We ran r2SCAN on HSE06 geometries on a defect pair of Bi on a lattice site and S on a lattice site in α-germanium (at the measured lattice, charge 0, spin 1/2, about Cs symmetry, nucleus: Ge with 3 Ge at 2.44 to 2.47 Å and 1 S at 2.67 Å, with the most spin) (remark: this charge is never the stable one; sensitive to the k-mesh; the isotropic part lacks core polarization) and found that its ⁷³Ge Fermi contact hyperfine interaction is -213 MHz and its uniaxial part (A∥ − A_iso)/2 of the Ge-73 hyperfine tensor is -15.1 MHz.